Ga<sub>7</sub>Pd<sub>16</sub>Zr<sub>6</sub> in No. 225 by r2SCAN => volume 16.2 Å³/atom
Ba<sub>7</sub>F<sub>48</sub>Ir<sub>8</sub>Zn in No. 1 by r2SCAN => volume 14.3 Å³/atom